Compound  System  Method  Hole mass (harmonic mean over directions) [m_e]  observed
InP  at 6 gigapascals  DFT-PBEsol  0.159  InP (F-43m) at ambient pressure: hole mass 0.4 m_e (averaged)